Computed values

Within HSE06 (relaxed in HSE06), H_i in a-InGaZnO4 (quench rate 270 K/ps) (168-atom sample no. 5, Fermi level at the conduction band minimum, against ½H2) (remark: a learned potential made the glass; not checked against measurements; includes a lasting rearrangement of the glass) is found to have a formation energy of the charge -1 defect at its most stable site as an OH group with two electrons trapped alongside of -1.10 eV. Within DD-PBE0, oxygen vacancy in amorphous In–Ga–Zn–O (In:Ga:Zn = 1:4:1) (174-atom sample no. 2, Fermi level at the conduction band minimum, against ½O2) (remark: a learned potential made the glass; not checked against measurements) is found to have a defect formation energy at the lowest-energy site, q = +2 of 3.99 eV and a defect formation energy at the lowest-energy site, q = 0 of 2.75 eV. an O vacancy in amorphous In-Zn oxide (In:Zn = 1:5) (mean over samples, Fermi level at the conduction band minimum, against ½O2) was studied in HISS (remark: a learned potential made the glass; not checked against measurements), where its defect formation energy at the lowest-energy site, q = +2 equals 2.72 eV and its defect formation energy at the lowest-energy site, q = 0 equals 2.83 eV. Within HSE06 (relaxed in HSE06), interstitial H in amorphous In-Ga oxide (In:Ga = 1:1) (180-atom sample no. 6, Fermi level at the conduction band minimum, against ½H2) (remark: a learned potential made the glass; not checked against measurements) is found to have a defect formation energy at the lowest-energy site, q = +1 of -0.99 eV and a formation energy at the most stable site in charge state -1 (hydride only at charge -1) of 0.91 eV.